## Ca₂TiSnSi₂O₁₀ (space group P-1, no. 2)
r²SCAN results
field gradient Vzz (Ca): 5.63 ×10²¹ V/m²
field gradient's asymmetry (Ca): 0.67
quadrupole coupling size (Ca): 5.55 MHz
highest NQR line (Ca): 1.13 MHz
field gradient Vzz (Ti): -11.1 ×10²¹ V/m²
field gradient's asymmetry (Ti): 0.17

## sodium lanthanum titanium oxide NaLaTiO₄ (space group P4/nmm, no. 129)
r²SCAN results
field gradient Vzz (Na): -0.54 ×10²¹ V/m²
field gradient's asymmetry (Na): 0.00
quadrupole coupling size (Na): 1.37 MHz
highest NQR line (Na): 0.683 MHz
field gradient Vzz (La): -14.2 ×10²¹ V/m²
field gradient's asymmetry (La): 0.00

## intermetallic GaAl₁₁ (space group P6/mmm, no. 191)
r²SCAN results
states at the Fermi level: 0.39 per eV per atom

## K₅H₄Br (space group R-3m, no. 166)
r²SCAN+rVV10 results
nearest neighbours (K–H): 2.86 Å
nearest neighbours (K–Br): 3.18 Å